DFT results

cubic diamond (carbon), complex formed by a native carbon interstitial and a magnesium substitutional, charge -1, spin 1/2, about Cs symmetry, nucleus: C with 4 C at 1.34 to 1.51 Å, part of the defect, 1.34 Å from the atom with the most spin
functional: r2SCAN on HSE06 geometries
remark: in a test radical the isotropic part was over 25% off the all-electron value
isotropic ¹³C hyperfine coupling constant: -25.3 MHz
anisotropic ¹³C HFC A_aniso (A∥ = A_iso + 2A_aniso): -1.91 MHz

4H-SiC [P63mc], Cd on Si's site, 4H polytype, charge 0, spin 1, on the hexagonal site of Si, about Cs symmetry, nucleus: C with 4 Si at 1.88 to 1.89 Å, 2.89 Å from the atom with the most spin, mean of 2 alike
functional: PBEsol on HSE06 geometries
isotropic ¹³C hyperfine coupling constant: 4.00 MHz
anisotropic ¹³C HFC A_aniso (A∥ = A_iso + 2A_aniso): 4.23 MHz
integrated spin magnetization in the atom's Voronoi volume: 0.076 electrons